First-principles data

[HISS] V2FePt3 (Cmmm), (010) surface, 5.7 Å film (remark: not the ground state; doubtful): WF = 4.78 eV
[r2SCAN+SOC] SrAu2Cu(10-10) (R-3m), thickness t = 10.2 Å: WF = 3.58 eV
[GGA-PBEsol] Sc2SiS, (11-20)-oriented film, roughly 7 Å in thickness, a {110} face of the cubic parent, outermost scandium substituted with gallium: WF = 4.49 eV
[HSE06 hybrid DFT] MnAl (P4/mmm), (101) surface, 6.4 Å film (remark: doubtful): WF = 4.49 eV
[GGA-PBEsol] Ti5In4, (110)-oriented film, ~7 Å thick, outermost In replaced by Al: WF = 4.34 eV
[HSE06 hybrid DFT] Pd6AuZn2, (010)-oriented film, t_film ≈ 11 Å, surface ∥ parent {001}_tet: WF = 4.88 eV
[GGA-PBEsol] PdNiSn(10-10) (P-62m), thickness t = 12.2 Å: WF = 4.73 eV
[r2SCAN meta-GGA] BaAsF(001) (Cmcm), thickness t = 8.7 Å: WF = 3.01 eV
[EV93] CaRuSn, (100) film, about 9 Å thick (on the ordered crystal's own axes), with Cd for the outermost Ca (remark: doubtful: a label or description may not fit the structure that was computed): WF = 3.76 eV
[HSE06+D3(BJ)] ScHfTe4 (P2/m), isolated sheet, 1L: WF = 5.89 eV
[HSE06 hybrid DFT] SrMgAg(100) (P4/nmm), thickness t = 6.8 Å: WF = 2.95 eV
[GGA-PBEsol] BaPdGe(001) (P2_13), thickness t = 13.5 Å: WF = 3.13 eV
[DFT-LDA] Co2Se3 (R-3c), (0001) surface, 10.3 Å film: WF = 5.03 eV
[rMS-RPBEl] ordered Ba0.5Sr0.5, (10-10)-oriented film, ~11 Å thick, outermost Ba replaced by Cs: WF = 1.97 eV
[HSE06 hybrid DFT] AlSb(010) (Cm), thickness t = 9.6 Å: WF = 4.39 eV; vs measured: AlSb (zincblende, F-43m): work function 4.86 eV
[HSEsol] YZn2Ge2(001) (Cmcm), thickness t = 7.9 Å: WF = 4.07 eV
[r2SCAN meta-GGA] HfTiV2O8, (100)-oriented film, film thickness ~10 Å, plane indexed on the ordered lattice: WF = 6.34 eV
[GGA-PBEsol] Ca2In3(100) (Fdd2), thickness t = 8.1 Å: WF = 3.43 eV
[HISS] MnAl3, (100)-oriented film, slab thickness of about 9 Å (remark: doubtful): WF = 3.89 eV
[HSE12s] Nb3In(110) (P4/mmm), thickness t = 7.2 Å: WF = 4.63 eV
[r2SCAN meta-GGA] NbRh2Al3, (110) film, about 8 Å thick (on the ordered crystal's own axes), with Ti for the outermost Al: WF = 4.61 eV
[AM05] Ca8PtIn2(001) (C2/m), thickness t = 20.2 Å: WF = 1.88 eV
[HSE06 hybrid DFT] Rb, (001)-oriented film, ~11 Å thick, outermost Rb replaced by In (remark: doubtful: this k-mesh is coarse for a metal): WF = 2.06 eV
[optB88-vdW] Ti4C2O(001) (C2/m), thickness t = 4.6 Å: WF = 4.42 eV
[vdW-DF2] La2YNi2B2N3(100) (I4/mmm), thickness t = 3.6 Å: WF = 3.26 eV
[HISS] SrCu2As2, (100)-oriented film, thickness ≈ 11 Å, indices referred to the ordered cell, Ni substituted for the outermost Cu: WF = 4.28 eV
[SOGGA] HfNAt, C atom occupying a N lattice site (C_{N}) in a sheet, 1/8 substitution (remark: doubtful): WF = 5.02 eV
[r2SCAN+rVV10] CaCo2B2N(100) (I4/mmm), thickness t = 5.1 Å: WF = 3.96 eV
[SG4] Sc5GeTe5(100) (C2/m), thickness t = 6.0 Å: WF = 3.99 eV
[HSE06 hybrid DFT] Sr2Fe2OSe2F2(100) (I4/mmm), thickness t = 8.0 Å (remark: doubtful: the run may have ended in a false, metastable or unconverged electronic or spin state): WF = 3.54 eV
[GGA-PBEsol] Co2Sb3(11-20) (R-3c), thickness t = 9.6 Å: WF = 4.54 eV
[r2SCAN meta-GGA] HfMoSi4(110) (P4/mmm), thickness t = 9.1 Å: WF = 4.17 eV